vdW-DF-cx predicts that ScPbSe2 (space group P4/mmm, tetragonal) (remark: doubtful: it includes the strain energy of another functional's geometry) has a mixing energy relative to ScSe and PbSe in the Fm-3m structure of 242.8 meV per atom.